When the (010) surface of In2AuSb3 [Imm2] (14.0 Å film) is calculated with r2SCAN+rVV10, the density of states within about 0.2 eV of the Fermi energy is 0.395 states/eV per atom.
We ran PBE+D3(BJ) on a sheet of WMoTe4 [Pmn21] (1 layer) and found that its density of states within about 0.2 eV of the Fermi energy is 0.195 states/eV per atom.
We ran DFT-PBE on a (10-10) slab of hexagonal manganese bismuthide [#194] (11.2 Å film) and found that its density of states within about 0.2 eV of the Fermi energy is 0.497 states/eV per atom, its spin polarization near EF is -5.78 % and its largest single-site spin moment (m_max) is 3.662 μ_B.
We ran DFT (r2SCAN) on gold and found that its density of states within about 0.2 eV of the Fermi energy is 0.262 states/eV per atom and its average band velocity magnitude at EF is 14.48 10⁵ m/s.